Computed values

crystal	space group	method	result
CaMgAg	Pnma	DFT (PBEsol)	formation energy -0.28 eV/atom
NaLi3Zn2Cl8	P2_1/m	r2SCAN+rVV10	volume 21.0 Å³/atom